Computed values

RbK4AuAs2 (R-3m) (at the lattice parameters of RbK4AuSb2) was studied in r²SCAN (remark: doubtful), where its mean electronic relative permittivity equals 6.101 and its long-wavelength refractive index (mean over directions) equals 2.470.